Computed values

Within DFT (LDA), the (001) facet of rocksalt MnO (Fm-3m, #225) (film 11.1 angstroms in thickness) (remark: not the ground state) is found to have a magnetic moment of 2.44 μ_B/atom.

Within DFT-PBE, Cs2AgInCl6 double perovskite (Fm-3m, #225) (remark: doubtful: it includes the strain energy of another functional's geometry) is found to have a formation energy from the elements of -1.41 eV per atom.

A sheet of WSSe was studied in DFT-PBE (remark: doubtful), where its E_vac − E_CBM equals 3.81 eV.

Within DFT-PBE, a sheet of SnGeH (with Cl for the outermost H) is found to have a mean nearest-neighbour (NN) spacing of 2.409 Å, a thickness between the outermost atoms of 11.25 Å and a first-neighbor distance from a substitutional site to the film's host atoms of 2.189 Å.

InGaN2 (R3m) was studied in PET-MAD-S 1.6 (machine-learned potential), where its cell volume per atom equals 13.5 A^3/atom.

C15 CaNi2 (Fd-3m) was studied in RPBE, where its N(E) within ~0.4 eV of EF equals 0.793 states/eV per atom.

Within PBE+rVV10L, C1 N1 Nb1 Ta1 (P3m1, #156) (ε_biaxial = -0.5%, strain plane (0001)) is found to have a N(E) within ~0.4 eV of EF of 0.386 states/eV per atom.

Within PET-OMat-S (machine-learned potential), a vanadium-on-Hf substitution in Hf1 N3 Ti1 Zr1 (P3m1, #156) (substituted fraction x = 1/4) is found to have a substitution energy of 1.73 eV.